1. thermally activated (plasma-free) ALD of NiSi on NiSi(111) exposing both Ni and Si, half-cycles in the order Ni(CH2CHCH2)2, SiH3CH3, doses: 10 Pa for 2 s then 100 Pa for 10 s, with 5 s purges: a mean-field microkinetic model on optB88-vdW//rev-vdW-DF2 (worse than guessing on published processes) (remark: this model missed its lab check; growth from the precursor alone may be false; the model has no sink for the precursor's carbon, so any that stays limits growth; no growth of NiSi, with solid C favoured; that may be false, as this functional puts deposition too far uphill; not yet steady) net GPC (Ni, 200 °C) 0.010 atoms/nm², net GPC (Si, 200 °C) 0.019 atoms/nm²
2. thermal ABC-type ALD of NiSi2 (A = Ni(PF3)4, B = Si2Cl6, C = H2) on Si-terminated NiSi2(111), doses: 10 Pa for 2 s then 100 Pa for 10 s then 100 Pa for 10 s, with 5 s purges: a mean-field microkinetic model on r²SCAN+rVV10//rev-vdW-DF2 (worse than guessing on published processes) (remark: this model missed its lab check; no growth of NiSi2; that may be false, as this functional puts deposition too far uphill) net GPC (Ni, 400 °C) 0.00 atoms/nm², net GPC (Si, 400 °C) 0.00 atoms/nm²
3. thermal ALD of Ni2Si on Ni-terminated δ-Ni2Si(100) (axes b < a < c) from NiCp(NO), then Si2H6, doses: 10 Pa for 2 s then 100 Pa for 10 s, with 5 s purges: a mean-field microkinetic model on RPBE//rev-vdW-DF2 (worse than guessing on published processes) (remark: this model missed its lab check; the precursor already loosens a ligand as it lands; the model has no sink for the precursor's carbon, so any that stays limits growth; saturation is unsure, as dense layers rebuild the surface; no growth of Ni2Si, with solid C favoured; that may be false, as this functional puts deposition too far uphill; not yet steady) net GPC (Ni, 400 °C) 0.00 atoms/nm², net GPC (Si, 400 °C) 0.00 atoms/nm²